KPt2Se3 (space group R-3m), Ir substituting for Pt (6-fold site), 1 in 8
functional: PBE
remark: doubtful
energy of substitution: 0.94 eV

4H-silver (space group P63/mmc, No. 194), (0001) surface plane, t_film = 4.7 Å
functional: PBE+D2
electron work function: 4.39 eV
measured: Ag (Fm-3m): work function 4.7 eV (photoelectric)

CoPtGeSi (space group P21)
functional: LDA
DOS near E_F (about ±0.2 eV): 0.504 states/eV per atom

TlInS2-II (space group R-3m), (11-20) surface, 5.8 Å film
functional: PBEsol
calculated energy band gap: 0.84 eV
measured: bulk TlInS2 (C2/c): band gap 2.2 eV (indirect)

Zr3NbN4 (space group Cmmm), neutral O interstitial, 32-atom cell, from the pure elements
functional: SevenNet-l3i5 (machine-learned potential)
formation energy E_f: 0.05 eV

orthorhombic Sb2Se3 (antimony selenide) (space group Pnma, No. 62)
functional: HSEsol
calculated energy band gap: 1.19 eV
measured: band gap 1.2 eV (300 K)

Pb2Bi2Te5 (space group Cm), (010) surface, 6.3 Å film
functional: HSE06@PBE
E_vac − E_VBM: 4.88 eV

rhombohedral AuPt (space group R-3m, No. 166), (11-20) surface plane, t_film = 5.6 Å
functional: PBEsol
DOS near E_F (about ±0.2 eV): 1.018 states/eV per atom